First-principles data

According to r2SCAN, a Pd_Ti center in rock-salt TiN (3.7% Pd-doped) has a cell length a of 4.247 angstrom and a relative variation of the volume per atom of 1.049 %.

At the PBEsol level, a Ba_La center in magnesium lanthanum niobium nitride Mg2LaNbN4 [Pmn21] (1-in-4 replacement) shows a cell length a of 7.481 angstrom, a length of lattice vector b of 5.860 angstrom, a c-axis lattice parameter of 5.468 angstrom, a mean dopant-site bond length (CN = 4) of 2.617 angstrom and a relative variation of the volume per atom of 1.028 %.

According to r2SCAN, a Se_As center (site 1 of 4) in gallium aluminum arsenide Ga3AlAs4 [Cm] (12.5% Se-doped) has a cell length a of 14.93 angstrom, a length of lattice vector b of 4.025 angstrom, a c-axis lattice parameter of 6.971 angstrom, a mean dopant-site bond length (CN = 4) of 2.557 angstrom and a relative variation of the volume per atom of 1.445 %.

At the r2SCAN level, a S_Se center (site 2 of 2) in yttrium copper selenide Y8CuSe7 [I4/mmm] (1-in-14 replacement) shows a cell length a of 8.149 angstrom, a c-axis lattice parameter of 11.51 angstrom, a mean dopant-site bond length (CN = 6) of 2.802 angstrom and a relative variation of the volume per atom of -0.715 %.

According to r2SCAN, the Ti-Ta-Zn compound Ti2Ta2Zn [Fmmm] has a cell length a of 3.584 angstrom, a length of lattice vector b of 4.300 angstrom, a c-axis lattice parameter of 21.94 angstrom, a mass density of 10.27 g/cm³, a mean nearest-neighbour distance of 2.776 angstrom and a separation of the closest pair of atoms of 2.761 angstrom.

According to r2SCAN, HfNb5C3N3 [P3m1] has a cell length a of 3.065 angstrom and a c-axis lattice parameter of 16.41 angstrom.

According to r2SCAN, the Ba-Ca-Pt-Ga compound BaCaPt2Ga2 [P-3m1] has a cell length a of 4.395 angstrom and a c-axis lattice parameter of 8.426 angstrom.

According to r2SCAN, La5CS4 [I4/m] has a cell length a of 9.213 angstrom, a c-axis lattice parameter of 5.852 angstrom, a mass density of 5.582 g/cm³, a mean nearest-neighbour distance of 2.802 angstrom and a separation of the closest pair of atoms of 2.690 angstrom.

At the r2SCAN level, a Sn_Pb center (next to 2 S, 1 Se and 3 Te) in Pb5SSe2Te2 [Cm] (1-in-15 replacement) (remark: doubtful: the k-mesh, or the interpolation on it, may be too coarse) shows a cell length a of 14.86 angstrom, a length of lattice vector b of 4.436 angstrom, a c-axis lattice parameter of 10.84 angstrom and a mean dopant-site bond length (CN = 6) of 3.153 angstrom.

At the r2SCAN level, the thallium vanadium fluoride Tl2VF6 [Fm-3m] shows a cell length a of 8.485 angstrom, a mass density of 6.237 g/cm³, a mean nearest-neighbour distance of 2.111 angstrom and an average distance from F to the nearest atom of 1.853 angstrom.

At the r2SCAN level, Li2CdSb [Fm-3m] shows a cell length a of 6.773 angstrom, a mass density of 5.304 g/cm³, a mean nearest-neighbour distance of 2.933 angstrom and a separation of the closest pair of atoms of 2.933 angstrom.

According to r2SCAN, VNbGe2Sb2 [P4mm] has a cell length a of 3.682 angstrom, a c-axis lattice parameter of 8.056 angstrom, a mass density of 8.096 g/cm³, a mean nearest-neighbour distance of 2.713 angstrom and a mean separation ⟨d⟩ between vanadium and its 9 closest neighbors of 2.753 angstrom.

At the r2SCAN level, Se substituting for S in LaCu3S3 [R-3] (1 in 12) shows a cell length a of 6.777 angstrom, a c-axis lattice parameter of 20.07 angstrom, a mean dopant-site bond length (CN = 4) of 2.490 angstrom and a relative variation of the volume per atom of 1.078 %.

At the r2SCAN level, V3Nb5C3N5 [P3m1] shows a cell length a of 2.922 angstrom and a c-axis lattice parameter of 22.22 angstrom.

According to PBEsol, Ga2AsSb [Cm] has a cell length a of 13.80 angstrom, a length of lattice vector b of 4.166 angstrom and a c-axis lattice parameter of 14.44 angstrom.

At the r2SCAN level, GaZr4PN2 [P-6m2] shows a cell length a of 3.345 angstrom, a c-axis lattice parameter of 12.95 angstrom, a mass density of 6.531 g/cm³, a mean nearest-neighbour distance of 2.413 angstrom and a separation of the closest pair of atoms of 2.277 angstrom.

According to HSE06, a Si_P center in Cd3PI3 [Pm] (1-in-4 replacement) has a cell length a of 7.519 angstrom, a length of lattice vector b of 4.385 angstrom, a c-axis lattice parameter of 7.983 angstrom, a mean dopant-site bond length (CN = 4) of 2.568 angstrom and a relative variation of the volume per atom of 0.765 %.

At the r2SCAN level, a Re_Mo center in Nb-Mo-Ag-Al compound Nb3Mo3AgAl [R3] (16.7% Re-doped) shows a cell length a of 7.204 angstrom, a c-axis lattice parameter of 8.775 angstrom, a mean dopant-site bond length (CN = 14) of 2.940 angstrom and a relative variation of the volume per atom of -0.716 %.

According to r2SCAN, TiCu2Al [P63/mmc] has a cell length a of 4.106 angstrom and a c-axis lattice parameter of 7.591 angstrom.

According to r2SCAN, the Nb-V-Ga compound Nb4VGa3 [I4/mcm] has a cell length a of 10.18 angstrom, a c-axis lattice parameter of 4.997 angstrom, a mass density of 8.100 g/cm³, a mean nearest-neighbour distance of 2.623 angstrom and a separation of the closest pair of atoms of 2.499 angstrom.

According to r2SCAN, Ta substituting for Sc in Sc2Fe3Al [P63/mmc] (1 in 12) has a cell length a of 5.055 angstrom, a c-axis lattice parameter of 8.195 angstrom, a mean dopant-site bond length (CN = 16) of 2.956 angstrom and a relative variation of the volume per atom of -1.254 %.

According to r2SCAN, filled skutterudite Pt4BaGe12 has a cell length a of 8.718 angstrom. In the lab, Pt4BaGe12 (Im-3) shows a = 8.693 Å (skutterudite).

At the r2SCAN level, the tin germanide SnGe [R3m] shows a cell length a of 4.335 angstrom and a c-axis lattice parameter of 74.57 angstrom.

At the PBEsol level, a (001) film of Sr3Au2Ge2 (about 14 Å thick (on the ordered crystal's own axes)) shows a cell length a of 4.658 angstrom, a length of lattice vector b of 11.29 angstrom, a mean nearest-neighbour distance of 2.816 angstrom and a height difference Δz between the highest and lowest atoms of 12.65 angstrom.